First-principles data

| formula | space group | system | theory | remark | result |
|---|---|---|---|---|---|
| Ca2GaSi | Amm2 | (110) surface, 8.9 Å film | GGA-PBEsol | - | surface energy 0.9 J/m2 |
| B6P5N | P-62m | - | rev-vdW-DF2 | doubtful | hole mass (harmonic mean over directions) 0.200 m_e |
| Pd₃Se₂ | R32 | - | PET-OMat-S (machine-learned potential) | without LO-TO splitting | top optical phonon 202 cm-1 |
| Ta₆NbCo₆ | R3̄m | - | HSEsol | - | computed band gap 0.0 eV |
| PbBiO₂F | P2₁/m | indium dopant on a lead site, 1 in 6 | optPBE-vdW | - | net spin moment of the cell 0.999 μB; largest spin moment on one atom 0.294 μB |
| Ca₂Bi₂Se₅ | P3̄m1 | strontium dopant on a calcium site, 1 in 8 | HSE06+D3(BJ) | - | computed widest gap near the Fermi level 1.269 eV; computed gap between filled and empty levels 1.269 eV |
| W2Mo3S2Se8 | Cm | sheet, 1 layer | rVV10 | - | ionization energy 5.5 eV |
| InGa₃Te₂Se₂ | P3m1 | neutral antisite gallium on the tellurium sublattice (site 1 of 4), 48-atom cell, from the pure elements | HSE06+D3(BJ) | doubtful: it includes the strain energy of another functional's geometry | defect formation energy 2.7 eV |